Calculated properties

Calculations on the gas-phase insertion pathway from GeCl4 + SiF2 to GeCl3SiClF2 with r2SCAN-D4//ωB97X-D3(BJ) yield a reaction enthalpy at 298 K of -196.9 kJ/mol.
With ωB97M-V//PBE0-D3(BJ), we obtain for the gas-phase reaction AlHI2 → AlI + HI (remark: this method missed its lab check) a reaction enthalpy at 298 K of 190.2 kJ/mol.
With ωB97M-V//ωB97X-D3(BJ), we obtain for the abstraction MoBr4(g) + CH3(g) → MoBr3(g) + CH3Br(g) (remark: this method missed its lab check on transition metals' reaction enthalpies) a reaction enthalpy at 298 K of -33.2 kJ/mol, a Gibbs energy of reaction at 100 °C and 1 bar of -40.3 kJ/mol, a Gibbs energy of reaction at 200 °C and 1 bar of -42.3 kJ/mol, a Gibbs energy of reaction at 300 °C and 1 bar of -44.2 kJ/mol and a Gibbs energy of reaction at 400 °C and 1 bar of -46.0 kJ/mol.
Calculations on the gas-phase abstraction Ru(acac)2(CO)2 + H → Ru(CH3C(O)CHC(CH2)O)(acac)(CO)2 + H2 (acac: acetylacetonate) with PBE0-D3(BJ)//ωB97X-D3(BJ) (remark: the same calculation in ωB97M-V missed its lab check on transition metals' reaction enthalpies) yield a reaction enthalpy at 298 K of -34.8 kJ/mol.
Calculations on the gas-phase reaction RuCp2 + NH3 → RuCp(NH2) + CpH with ωB97M(2)//PBE0-D3(BJ) (remark: not checked against measurements) yield a reaction enthalpy at 298 K of 325.3 kJ/mol.
With CCSD(T)//PBE0-D3(BJ), we obtain for the gas-phase reaction BH2(OSiMe3) → BH + SiMe3(OH) (remark: not checked against measurements) a reaction enthalpy at 298 K of 473.6 kJ/mol.
Calculations on the Al(N(CH3)2)2(SiH3) + HN(CH3)2 product channel of the gas-phase Al(N(CH3)2)3 + SiH4 reaction with PBE0-D3(BJ)//ωB97X-D3(BJ) (remark: not checked against measurements) yield a reaction enthalpy at 298 K of 60.4 kJ/mol.
With CCSD(T)//ωB97X-D3(BJ), we obtain for the gas-phase protolysis SiBr4 + N2H4 → SiBr3NHNH2 + HBr a reaction enthalpy at 298 K of 2.4 kJ/mol.